Q: What does r2SCAN+rVV10 give for In substituting for Ge (site 1 of 2) in LaGe2TaO8 (space group I-4) (1 in 4)?
A: The substitutional energy is 1.43 eV.

Q: What does LDA give for As substituting for Ge (site 4 of 6) in monoclinic SnGe<sub>3</sub>Si (space group Cm) (1/18 substitution)?
A: The substitutional energy is 0.52 eV.

Task: estimate the MACE-MPA-0 (machine-learned potential) result for Li substituting for Cu (next to 10 Cu and 2 Ni) in NiCu8 (space group I4/mmm) (1 in 24).
Answer: substitutional energy -0.16 eV

Task: estimate the MACE-MPA-0+D3(BJ) (machine-learned potential) result for Zn substituting for Sn (7-fold site) in cubic Sn<sub>7</sub>Ru<sub>3</sub> (space group Im-3m) (1/28 substitution).
Answer: substitutional energy 0.87 eV